Simulation summary

Task: estimate the GW (G0W0@r²SCAN) result for double perovskite La₂ZnPtO₆.
Answer: calculated Eg 3.41 eV

Q: What does r2SCAN give for tetragonal Y₂NiRhB₂N₂ (space group P-4m2)?
A: The plasma frequency is 4.29 eV, the vF,rms is 5.04 ×10⁵ m/s, the ρλ is 14.6 ×10⁻¹⁶ Ω m², the lowest Drude plasma frequency is 4.03 eV, the maximum Drude plasma frequency is 4.78 eV and the best-axis ρλ is 13.6 ×10⁻¹⁶ Ω m².

Q: What does r2SCAN give for Y6BiO12 (space group R-3)?
A: The bulk modulus K is 153 GPa.

Task: estimate the r2SCAN result for tetragonal Mg₅Pt₄Sn (space group P4/mmm).
Answer: imaginary part of the dielectric constant due to interband transitions at 0.5 eV 43, imaginary part of the dielectric constant due to interband transitions at 0.75 eV 55, imaginary part of the dielectric constant due to interband transitions at 1 eV 42, imaginary part of the dielectric constant due to interband transitions at 1.25 eV 36, imaginary part of the dielectric constant due to interband transitions at 1.5 eV 32 and imaginary part of the dielectric constant due to interband transitions at 2 eV 18

Task: estimate the r2SCAN result for triclinic AgUO₂(AsO₄) (space group P-1).
Answer: mean atoms-in-molecules (AIM) charge on Ag 0.77 e, mean atoms-in-molecules (AIM) charge on U 3.09 e, mean atoms-in-molecules (AIM) charge on As 2.87 e and mean atoms-in-molecules (AIM) charge on O -1.12 e

Q: What does r2SCAN give for Sr2NiGe3 (space group Pmm2)?
A: The main component Vzz of the EFG tensor at Ni is -1.11 ×10²¹ V/m², the electric field gradient asymmetry η at the nickel nucleus is 0.64, the modulus of the nickel nuclear quadrupole coupling e²Qq/h is 4.37 MHz and the highest NQR transition frequency for Ni is 2.33 MHz.

Task: estimate the r2SCAN result for L12 Pt₃Zn.
Answer: n(Pt 5d) per atom summed over filled states 9.0, DOS-weighted average of E − EF over occupied Pt 5d states -3.34 eV, n(Zn 3d) per atom summed over filled states 10 and DOS-weighted average of E − EF over occupied Zn 3d states -7.13 eV

Q: What does r2SCAN give for the 193Ir Mössbauer spectrum of BaMg2IrAl (space group P4/mmm)?
A: The Ir IS vs. Ir metal is 0.69 mm/s.

Q: What does r2SCAN give for rhombohedral CaLa₃Pd₈ (space group R3m)?
A: The free-carrier plasma energy without interband screening is 3.01 eV, the lowest bulk plasmon energy is 8.62 eV, the localised surface plasmon Q factor (−ε1/ε2) for 633 nm light is 0.08, the solar absorptance at zero transmittance is 43 %, the visible light transmittance of a 10 nm film is 26 % and the hyperbolic bandwidth is 0.00 eV.

Task: estimate the GW (G0W0@r²SCAN) result for trigonal Sr₃ZnTa₂O₉ (space group P-3m1).
Answer: calculated Eg 5.61 eV

Task: estimate the r2SCAN result for Na2Ca3NpS6 (space group C2/m).
Answer: net magnetic moment μ 0.00 Bohr magnetons per atom

Q: What does r2SCAN give for tetragonal LaNiCuP₂ (space group I-4m2)?
A: The absorption cross section per particle volume (C_abs/V) for a small sphere immersed in water, 400 to 700 nm is 19 μm²/μm³ and the absorption cross section per particle volume (C_abs/V) for a small sphere immersed in water, 700 to 1350 nm is 7.5 μm²/μm³.

Q: What does r²SCAN+rVV10 give for CsCeCoSe3 (space group Cmcm)?
A: The formation energy is -1.45 eV/atom.

Q: What does r²SCAN+rVV10 give for monoclinic PdTiTe₄ (space group P2/m)?
A: The bulk modulus B is 33.6 GPa.

Task: estimate the HSE06 result for monoclinic Fe(SO₄)₂ (space group C2/m).
Answer: magnitude of the largest Fe magnetic moment within atomic spheres 3.59 μB

Q: What does r²SCAN+rVV10 give for monoclinic Y₄Te₂SeS (space group P2/m)?
A: The mean atoms-in-molecules (AIM) charge on Y is 1.64 e, the mean atoms-in-molecules (AIM) charge on Te is -1.46 e, the mean atoms-in-molecules (AIM) charge on Se is -1.73 e and the mean atoms-in-molecules (AIM) charge on S is -1.92 e.